Simulation summary

LC-ωPBE-D3(BJ)/SMD//B3LYP-D4 gives Si–N bond cleavage by H3PO4 together with H3O⁺ in the silicon nitride cluster model Si(OH)3-NHSiH3 in aqueous solution (associative reaction path, 1 M etchant as a preformed complex, 3 added explicit waters) (remark: this method missed its lab check; ωB97M-V's Si-N barriers are far below those from measured etch rates) a Gibbs energy of activation at 25 °C taken as the largest increase from the reactants or any preceding minimum of 40.2 kJ/mol and a log10 of the Eyring rate constant per bond (s⁻¹) at 25 °C and 1 M preassociated etchant of 5.7.
r2SCAN-D4/SMD//B3LYP-D4 predicts that Si–O bond breaking by OH⁻ in aqueous solution for Si(CF3)(OH)2–OSiH3, a cluster model of a low-k dielectric film or silane monolayer (3 additional explicit water molecules, 1 M etchant, associative mechanism) (remark: this method missed its lab check) has a Gibbs energy of activation at 25 °C taken as the largest increase from the reactants or any preceding minimum of 47.8 kJ/mol and a base-10 logarithm of the per-bond Eyring rate in s⁻¹ at 25 °C and an etchant concentration of 1 mol L⁻¹ of 4.4.
ωB97M-V/SMD//B3LYP-D4 predicts that the wet-chemical step in which aqueous OH⁻ breaks the Si-Br bond on post-halogen-etch silicon (modeled as the cluster Si(SiH3)3-Br) (microsolvated by 6 extra waters, 1 mol/L etchant, associative route, not the most favorable path found) (remark: this method missed its lab check; rough, as a constrained structure stands in for a saddle) has a Gibbs energy of activation at 25 °C taken as the largest increase from the reactants or any preceding minimum of 35.3 kJ/mol.
LC-ωPBE-D3(BJ)/SMD//B3LYP-D4 predicts that the aqueous cleavage of the Sn-O bond of Sn(CH3)(OH)2-OSn(OH)2CH3 (a cluster model of a tin-oxo resist) by H2O2 (keeping its O-O bond) (microsolvated by 3 extra waters, 1 mol/L etchant, metal binds the entering ligand first) (remark: this method missed its lab check; the metal has fewer neighbors than in many solids, so may react far more easily than its film; the metal may hold too few waters; ωB97M-V's barriers on metals are below measured ones; forms with a further bridge, which can be much lower, were left out) has a Gibbs energy of activation at 25 °C taken as the largest increase from the reactants or any preceding minimum of 15.7 kJ/mol and a base-10 logarithm of the per-bond Eyring rate in s⁻¹ at 25 °C and an etchant concentration of 1 mol L⁻¹ of 10.0.
LC-ωPBE-D3(BJ)/SMD//B3LYP-D4 predicts that the reaction of Hf(OH)3-NHHf(OH)3 (a model cluster for the oxidized hafnium nitride surface) with H2O2 in water that breaks the Hf–N bond without O–O cleavage (microsolvated by 3 extra waters, 1 mol/L etchant, metal binds the entering ligand first) (remark: this method missed its lab check; the metal has fewer neighbors than in many solids, so may react far more easily than its film; the metal may hold too few waters; ωB97M-V's barriers on metals are below measured ones; forms with a further bridge, which can be much lower, were left out) has a Gibbs energy of activation at 25 °C taken as the largest increase from the reactants or any preceding minimum of 71.4 kJ/mol and a base-10 logarithm of the per-bond Eyring rate in s⁻¹ at 25 °C and an etchant concentration of 1 mol L⁻¹ of 0.3.
PBE0-D3(BJ)/SMD//B3LYP-D4 gives aqueous etching of the Si–O linkage of the cluster Si(OH)3-OB(OH)2, modelling borosilicate glass, by HF2⁻ and NH4⁺ (associative reaction path, 1 M etchant as a preformed complex, 3 added explicit waters) (remark: this method missed its lab check) a Gibbs energy of activation at 25 °C taken as the largest increase from the reactants or any preceding minimum of 40.3 kJ/mol and a log10 of the Eyring rate constant per bond (s⁻¹) at 25 °C and 1 M preassociated etchant of 5.7.
DLPNO-CCSD(T)/CBS//B3LYP-D4 plus ωB97M-V/SMD solvation predicts that Si-H bond oxidation by H2O2 in aqueous solution (Si cluster model SiH(SiH3)2-H) (4 additional explicit water molecules, 1 M etchant, stepwise oxidation) (remark: this method missed its lab check) has a Gibbs energy of activation at 25 °C taken as the largest increase from the reactants or any preceding minimum of 145.4 kJ/mol and a base-10 logarithm of the per-bond Eyring rate in s⁻¹ at 25 °C and an etchant concentration of 1 mol L⁻¹ of -12.7.
ωB97M-V/SMD//B3LYP-D4 gives Si–F bond cleavage in Si(OH)3-F by OH⁻ in aqueous solution (microsolvated by 4 extra waters, 1 mol/L etchant, associative route, not the most favorable path found) (remark: this method missed its lab check) a Gibbs energy of activation at 25 °C taken as the largest increase from the reactants or any preceding minimum of 52.8 kJ/mol.
ωB97M-V/C-PCM//B3LYP-D4 predicts that aqueous Sn–N bond scission via acid hydrolysis with H3O⁺ in a Sn(OH)3-NHSn(OH)3 cluster representing the oxidized surface of tin nitride (reactants plus 3 explicit H2O, etchant conc. 1 M, hydrolysis route) (remark: this method missed its lab check; rough, as its top isn't a saddle; the metal has fewer neighbors than in many solids, so may react far more easily than its film; the metal may hold too few waters; ωB97M-V's barriers on metals are below measured ones; forms with a further bridge, which can be much lower, were left out) has a Gibbs energy of activation at 25 °C taken as the largest increase from the reactants or any preceding minimum of 69.6 kJ/mol and a base-10 logarithm of the per-bond Eyring rate in s⁻¹ at 25 °C and an etchant concentration of 1 mol L⁻¹ of 0.6.
LC-ωPBE-D3(BJ)/SMD//B3LYP-D4 predicts that Si–O bond cleavage in SiF3-OSi(OH)3 (SiO2 cluster model) by acetic acid in aqueous solution (3 additional explicit water molecules, 1 M etchant, associative mechanism) (remark: this method missed its lab check) has a Gibbs energy of activation at 25 °C taken as the largest increase from the reactants or any preceding minimum of 49.9 kJ/mol and a base-10 logarithm of the per-bond Eyring rate in s⁻¹ at 25 °C and an etchant concentration of 1 mol L⁻¹ of 4.0.
LC-ωPBE-D3(BJ)/SMD//B3LYP-D4 predicts that the cleavage of the Al–P bond by HBr in water for the AlCl2(H2O)-PH2 cluster model of AlP (extra explicit H2O: 3, etchant: 1 mol/L, preassociated, pathway: metal binds incoming ligand first) (remark: this method missed its lab check; the metal has fewer neighbors than in many solids, so may react far more easily than its film; the metal may hold too few waters; ωB97M-V's barriers on metals are below measured ones) has a Gibbs energy of activation at 25 °C taken as the largest increase from the reactants or any preceding minimum of 44.3 kJ/mol and a log10 of the Eyring rate constant per bond (s⁻¹) at 25 °C and 1 M preassociated etchant of 5.0.
r2SCAN-D4/SMD//B3LYP-D4 predicts that the aqueous cleavage of the Si-O bond of Si(OH)3-OH by water (helped by NH4⁺) (microsolvated by 3 extra waters, 1 mol/L etchant, associative route, not the most favorable path found) (remark: this method missed its lab check) has a Gibbs energy of activation at 25 °C taken as the largest increase from the reactants or any preceding minimum of 75.7 kJ/mol.
r2SCAN-D4/SMD//B3LYP-D4 predicts that the aqueous cleavage of the Si-Si bond of SiH(OSiH3)(SiH3)-SiH3 (a cluster model of silicon's native oxide) by water (helped by NH3) (3 additional explicit water molecules, 1 M etchant, associative mechanism) (remark: this method missed its lab check) has a Gibbs energy of activation at 25 °C taken as the largest increase from the reactants or any preceding minimum of 50.7 kJ/mol and a base-10 logarithm of the per-bond Eyring rate in s⁻¹ at 25 °C and an etchant concentration of 1 mol L⁻¹ of 3.9.
ωB97M-V/C-PCM//B3LYP-D4 predicts that acidic In–O hydrolysis (cluster: In(OH)2(H2O)-OIn(OH)2(H2O), model for: In2O3, etchant: aq. H3O⁺) (reactants plus 3 explicit H2O, etchant conc. 1 M, hydrolysis route) (remark: this method missed its lab check; the metal has fewer neighbors than in many solids, so may react far more easily than its film; the metal may hold too few waters; ωB97M-V's barriers on metals are below measured ones; forms with a further bridge, which can be much lower, were left out) has a Gibbs energy of activation at 25 °C taken as the largest increase from the reactants or any preceding minimum of 40.7 kJ/mol and a base-10 logarithm of the per-bond Eyring rate in s⁻¹ at 25 °C and an etchant concentration of 1 mol L⁻¹ of 5.7.
ωB97M-V/SMD//B3LYP-D4 gives the aqueous cleavage of the Si-O bond of Si(OH)2-O in the ring Si(OH)2O(SiH2O)3 (a cluster model of SiO2) by H2PO4⁻ (3 further explicit waters, etchant at 1 mol/L, associative path) (remark: this method missed its lab check) a Gibbs energy of activation at 25 °C taken as the largest increase from the reactants or any preceding minimum of 68.5 kJ/mol, a base-10 logarithm of the per-bond Eyring rate in s⁻¹ at 25 °C and an etchant concentration of 1 mol L⁻¹ of 0.8 and a log_10 of the per-bond second-order Eyring rate constant (M⁻¹ s⁻¹) at 25 °C in the dilute limit of 0.8.
ωB97M-V/C-PCM//B3LYP-D4 gives the cleavage of the Al–N bond by HBr in water for the Al(OH)2(H2O)-NHAl(OH)2(H2O) cluster model of AlN (extra explicit H2O: 3, etchant: 1 mol/L, preassociated, pathway: metal binds incoming ligand first) (remark: this method missed its lab check; the metal has fewer neighbors than in many solids, so may react far more easily than its film; the metal may hold too few waters; ωB97M-V's barriers on metals are below measured ones; forms with a further bridge, which can be much lower, were left out) a Gibbs energy of activation at 25 °C taken as the largest increase from the reactants or any preceding minimum of 81.2 kJ/mol and a log10 of the Eyring rate constant per bond (s⁻¹) at 25 °C and 1 M preassociated etchant of -1.4.
r2SCAN-D4/SMD//B3LYP-D4 predicts that the aqueous Si-N bond-breaking etch reaction between two HF molecules and the Si(NH2)(OH)2-N(SiH3)2 cluster model of SiN_x (with 3 extra waters treated explicitly, 1 mol L⁻¹ preassembled etchant, via an associative path other than the lowest path identified) (remark: this method missed its lab check; ωB97M-V's Si-N barriers are far below those from measured etch rates) has a Gibbs energy of activation at 25 °C taken as the largest increase from the reactants or any preceding minimum of 27.1 kJ/mol.
r2SCAN-D4/SMD//B3LYP-D4 predicts that the aqueous cleavage of the Si-B bond of SiF3-BH3⁻ (a cluster model of boron-doped silicon) by water (in neat water with 3 additional explicit waters, associative route) (remark: this method missed its lab check) has a Gibbs energy of activation at 25 °C taken as the largest increase from the reactants or any preceding minimum of 122.7 kJ/mol and a log₁₀(k_TST/s⁻¹) per bond (pure H₂O, 25 °C) of -8.7.
ωB97M-V/SMD//B3LYP-D4 gives the reaction of the HF2⁻ anion with MoO2(OH)–OMoO2OH (model compound for MoO3) that cleaves the Mo–O linkage in water (1 extra explicit water, etchant concentration 1 mol dm⁻³, route on which the metal binds the new group first) (remark: this method missed its lab check; the metal has fewer neighbors than in many solids, so may react far more easily than its film; the metal may hold too few waters; with so few waters the barrier may be far off; ωB97M-V's barriers on metals are below measured ones; forms with a further bridge, which can be much lower, were left out) a Gibbs energy of activation at 25 °C taken as the largest increase from the reactants or any preceding minimum of 32.5 kJ/mol and a base-10 logarithm of the per-bond Eyring rate in s⁻¹ at 25 °C and an etchant concentration of 1 mol L⁻¹ of 7.1.
ωB97M-V/SMD//B3LYP-D4 predicts that the corner-site SiH-Si bond of a Si10 cluster model of H-terminated Si(111), oxidized in water by a H2O2 + HF mixture (concerted oxidation pathway, 3 extra explicit waters, 1 mol L⁻¹ pre-associated etchant) (remark: this method missed its lab check) has a Gibbs energy of activation at 25 °C taken as the largest increase from the reactants or any preceding minimum of 133.1 kJ/mol and a log10 of the Eyring rate constant per bond (s⁻¹) at 25 °C and 1 M preassociated etchant of -10.5.
r2SCAN-D4/SMD//B3LYP-D4 gives the aqueous cleavage of the Si-O bond of Si(CH3)(OH)2-OSiH3 (a cluster model of a low-k organosilicate) by H2O2 (keeping its O-O bond) (microsolvated by 3 extra waters, 1 mol/L etchant, associative route, not the most favorable path found) (remark: this method missed its lab check) a Gibbs energy of activation at 25 °C taken as the largest increase from the reactants or any preceding minimum of 84.6 kJ/mol.
LC-ωPBE-D3(BJ)/SMD//B3LYP-D4 predicts that the aqueous cleavage of the Si-C bond of Si(OSiH3)(OH)2-CH3 (a cluster model of a low-k organosilicate) by NH2O⁻ (3 further explicit waters, etchant at 1 mol/L, associative path) (remark: this method missed its lab check; B3LYP-D4 and ωB97M-V disagree, so the saddle may be misplaced) has a Gibbs energy of activation at 25 °C taken as the largest increase from the reactants or any preceding minimum of 157.3 kJ/mol and a base-10 logarithm of the per-bond Eyring rate in s⁻¹ at 25 °C and an etchant concentration of 1 mol L⁻¹ of -14.8.
ωB97M-V/SMD//B3LYP-D4 predicts that the aqueous oxidation of the Si-Ge bond of Si(OH)2F-GeH3 (a cluster model of SiGe) by peracetic acid (3 further explicit waters, etchant at 1 mol/L, multistep oxidation) (remark: this method missed its lab check; ωB97M-V's barriers for Ge and SiGe are far above those from measured etch rates) has a Gibbs energy of activation at 25 °C taken as the largest increase from the reactants or any preceding minimum of 68.2 kJ/mol, a base-10 logarithm of the per-bond Eyring rate in s⁻¹ at 25 °C and an etchant concentration of 1 mol L⁻¹ of 0.8 and a log_10 of the per-bond second-order Eyring rate constant (M⁻¹ s⁻¹) at 25 °C in the dilute limit of 0.8.
PBE0-D3(BJ)/SMD//B3LYP-D4 gives OH⁻-induced cleavage of the Si-C bond of SiF3-C2H5 in water (cluster model of an as-deposited or plasma-treated low-k film) (3 additional explicit water molecules, 1 M etchant, associative mechanism) (remark: this method missed its lab check) a Gibbs energy of activation at 25 °C taken as the largest increase from the reactants or any preceding minimum of 137.5 kJ/mol and a base-10 logarithm of the per-bond Eyring rate in s⁻¹ at 25 °C and an etchant concentration of 1 mol L⁻¹ of -11.3.
ωB97M-V/C-PCM//B3LYP-D4 gives Si-N bond scission by aqueous HF in Si(NH2)2(OH)-NHSiH3 (a model cluster for Si3N4) (4 additional explicit water molecules, 1 M etchant, associative mechanism) (remark: this method missed its lab check; probably overstates the barrier, as another protonated group would leave first; ωB97M-V's Si-N barriers are far below those from measured etch rates) a Gibbs energy of activation at 25 °C taken as the largest increase from the reactants or any preceding minimum of 58.1 kJ/mol and a base-10 logarithm of the per-bond Eyring rate in s⁻¹ at 25 °C and an etchant concentration of 1 mol L⁻¹ of 2.6.
DLPNO-CCSD(T)/CBS//B3LYP-D4 plus ωB97M-V/SMD solvation gives the HO2⁻-mediated cleavage of the Si-N bond of the silicon nitride cluster model SiH(OH)2-NHSiH3 in water, the O-O bond of HO2⁻ staying intact (3 additional explicit water molecules, 1 M etchant, associative mechanism) (remark: this method missed its lab check; ωB97M-V's Si-N barriers are far below those from measured etch rates) a Gibbs energy of activation at 25 °C taken as the largest increase from the reactants or any preceding minimum of 35.2 kJ/mol and a base-10 logarithm of the per-bond Eyring rate in s⁻¹ at 25 °C and an etchant concentration of 1 mol L⁻¹ of 6.6.
LC-ωPBE-D3(BJ)/SMD//B3LYP-D4 gives OH⁻/N(CH3)4⁺ attack on the Si–N bond of Si(OSiH3)2(NH2)–NHSiH3 (SiON cluster model) in water (associative reaction path, 1 M etchant as a preformed complex, 3 added explicit waters) (remark: this method missed its lab check; probably overstates the barrier, as another protonated group would leave first; ωB97M-V's Si-N barriers are far below those from measured etch rates) a free energy of activation ΔG_act (25 °C, max. rise from reactants or any prior minimum, even off-path) of 49.1 kJ/mol and a log10 of the Eyring rate constant per bond (s⁻¹) at 25 °C and 1 M preassociated etchant of 4.2.
LC-ωPBE-D3(BJ)/SMD//B3LYP-D4 gives the aqueous oxidation of the Si-H bond of Si(OH)-H on an edge of a ten-atom cage cut from silicon and capped with H, as on a (100) face (a cluster model of silicon) by peracetic acid with HF (3 more explicit waters, c(etchant) = 1 mol/L, etchant preassembled, oxidation in multiple steps) (remark: this method missed its lab check) a Gibbs energy of activation at 25 °C taken as the largest increase from the reactants or any preceding minimum of 113.4 kJ/mol and a log10 of the Eyring rate constant per bond (s⁻¹) at 25 °C and 1 M preassociated etchant of -7.1.
ωB97M-V/C-PCM//B3LYP-D4 predicts that the aqueous cleavage of the Si-O bond of Si(OSiH3)(OH)F-OSiH3 (a cluster model of SiO2) by HF2⁻ with NH4⁺ (3 further explicit waters, etchant at 1 mol/L, its parts already together, associative path) (remark: this method missed its lab check) has a Gibbs energy of activation at 25 °C taken as the largest increase from the reactants or any preceding minimum of 42.5 kJ/mol and a log10 of the Eyring rate constant per bond (s⁻¹) at 25 °C and 1 M preassociated etchant of 5.3.
PBE0-D3(BJ)/SMD//B3LYP-D4 predicts that water-induced Al–P bond scission in aqueous AlCl2(H2O)-PH2 (a molecular model of AlP) (hydrolyzed in pure water, 3 more waters included explicitly) (remark: this method missed its lab check; the metal has fewer neighbors than in many solids, so may react far more easily than its film; the metal may hold too few waters; ωB97M-V's barriers on metals are below measured ones) has a Gibbs energy of activation at 25 °C taken as the largest increase from the reactants or any preceding minimum of 29.1 kJ/mol and a log₁₀(k_TST/s⁻¹) per bond (pure H₂O, 25 °C) of 7.7.
DLPNO-CCSD(T)/CBS//B3LYP-D4 plus ωB97M-V/SMD solvation predicts that the aqueous cleavage of the Si-H bond of SiH(GeH3)(OH)-H (a cluster model of SiGe) by HF2⁻ (3 further explicit waters, etchant at 1 mol/L, associative path) (remark: this method missed its lab check) has a Gibbs energy of activation at 25 °C taken as the largest increase from the reactants or any preceding minimum of 65.3 kJ/mol and a base-10 logarithm of the per-bond Eyring rate in s⁻¹ at 25 °C and an etchant concentration of 1 mol L⁻¹ of 1.3.
PBE0-D3(BJ)/SMD//B3LYP-D4 gives the aqueous cleavage of the Si-N bond of SiH(OH)2-NHSiH3 (a cluster model of silicon nitride) by H3PO4 with H3O⁺ (3 further explicit waters, etchant at 1 mol/L, its parts already together, associative path) (remark: this method missed its lab check; ωB97M-V's Si-N barriers are far below those from measured etch rates) a Gibbs energy of activation at 25 °C taken as the largest increase from the reactants or any preceding minimum of 18.7 kJ/mol and a log10 of the Eyring rate constant per bond (s⁻¹) at 25 °C and 1 M preassociated etchant of 9.5.